compound	space group	method	electron density of states mass [m_e]	effective density of conduction states at 300 K [per cm³]	distance to the next conduction band of its spin [eV]	hole mass [m_e]	hole density of states mass [m_e]	effective density of valence states at 300 K [per cm³]
MnGaPa2O8	C2/m	r2SCAN meta-GGA	3.3	1.5e+20	0.82	3.3	9.8	7.7e+20